At the DFT-r2SCAN level, NdBO3(101) (Pnma, No. 62) (2 O termination above Nd, from the bulk band edges) (remark: 4f levels left out) shows an E_vac − E_CBM of 0.74 eV.
According to r²SCAN with HSE06 band edges, V_S in Y3CuGeS7 (P63, No. 173) (site 6c at 0.1 0.58 0.26, in the growth that favours it most) (remark: further charges may be stable) has an E_f(q = +2, E_F = E_VBM) of -0.48 eV, an E_f(q = +1, E_F = E_VBM) of 0.61 eV and an E_f(q = 0, E_F = E_VBM) of 1.08 eV.
At the r²SCAN+rVV10 level, Ba4NiPd (C2/c) shows an E_form of -0.13 eV per atom.
At the DFT-HSE06 level, the (011) surface of Ba3Al2N4 (Pnna) (ending in half a plane of N over half a plane of Al, half a plane of N and Ba, from the bulk band edges) shows an E_vac − E_CBM of 0.04 eV.
At the r²SCAN with HSE06 band edges level, Pm on Sr's site in Sr4Hf3SnO12 (P-1) (site 2i at 0.01 0.52 0.25, in the growth that favours it most) shows a defect formation energy with E_F halfway between the VBM and CBM of 0.04 eV.
At the DFT-HSE06 level, MoO3(100) (Pna21, No. 33) (O termination above half a layer of O and Mo, from the bulk band edges) shows an ionization potential of 9.31 eV. Experiment gives MoO3 (Pnma) an ionisation energy of 9.5 eV.
At the r²SCAN with HSE06 band edges level, Mg_Ga in chalcopyrite AgGaSe2 (in the growth that favours it most) (remark: further charges may be stable) shows an E_f(q = +1, E_F = E_VBM) of 1.52 eV and an E_f(q = -1, E_F = E_VBM) of 0.97 eV.
According to DFT-r2SCAN, a random alloy of La0.625Y0.375VO4 (I41/amd) has an E_form of -3.28 eV per atom.